Ag in Fm-3m, (001) surface, 8.0 Å film; r²SCAN (remark: doubtful: it includes the strain energy of another functional's geometry); surface energy 0.97 J/m² [experimental value: Ag (Fm-3m): mean surface energy = 1.14 J/m² (crystal-vapor)]
Nb2VCN2 (001) in I4/mmm, 13.4 Å thick; GGA-PBE (remark: doubtful); surface energy 0.44 J/m²
Ca2MgPtPd (100) in Imm2, 6.5 Å thick; GGA-PBE; surface energy 0.94 J/m²
zinc-blende gallium bismuthide (110), 11.2 Å thick; r²SCAN (remark: doubtful: it includes the strain energy of another functional's geometry); surface energy 0.41 J/m²
PdAu3 (100) in I4/mmm, 6.1 Å thick; r²SCAN (remark: doubtful: it includes the strain energy of another functional's geometry); surface energy 1.20 J/m²
NbTi in Cmmm, (100) surface, 8.1 Å film; GGA-PBEsol; surface energy 2.15 J/m²
ordered Sc0.5Al0.5N (110) in P4/mmm, 10.7 Å thick; GGA-PBE (remark: doubtful: it includes the strain energy of another functional's geometry); surface energy 0.91 J/m²
GaAlNP in P3m1, (11-20) surface, 5.2 Å film; optB86b-vdW (remark: doubtful: it includes the strain energy of another functional's geometry); surface energy 0.85 J/m²